crystal  symmetry  theory  remark  enthalpy of formation [eV/atom]  measured
ordered Ta$_{0.5}$Nb$_{0.5}$W$_{3}$  P4/mmm  RPA@r2SCAN  -  -0.1  -
WNb2CN2  Amm2, No. 38  SOGGA  -  -0.8  -
BaAlInSe2Te2  Ama2  PBEsol  -  -1.0  -
BaSc2As2  I4/mmm  r2SCAN+SOC  -  -1.3  -
TaMoAu$_{2}$  Pmmm  MS1  doubtful: it includes the strain energy of another functional's geometry  0.0  -
Li2Ga2SeS3  C2  SevenNet-0 (machine-learned potential)  -  -1.0  -
Ba6Se3Te2S  C2/m  r2SCAN  -  -2.3  -
ZrTaSnSe$_{6}$  P3m1  vdW-DF-cx  doubtful: it includes the strain energy of another functional's geometry  -0.8  -
Cu$_{2}$ZnSnSeS$_{3}$  Cm  MACE-MPA-0 (machine-learned potential)  -  -0.4  -
LaTi2Ni  P4/mmm  PBEsol  -  0.0  -
ordered PdGe$_{0.5}$Si$_{0.5}$  Pmc2$_{1}$  HSE06  -  -0.6  -
CdTe  R3m  HSE06  doubtful: it includes the strain energy of another functional's geometry  -0.6  CdTe (F-43m): formation enthalpy -92.5 kJ/mol (single crystal, 298 K)
CsRb3S2  P-4m2  LDA  -  -1.1  -
Al$_{5}$P$_{3}$BiSb  R3m  r2SCAN+SOC  -  -0.4  -
AlNbO4  Pnc2  HSE06  -  -2.9  -
BiTlF$_{6}$  R$\bar{3}$  HSE06  -  -2.1  -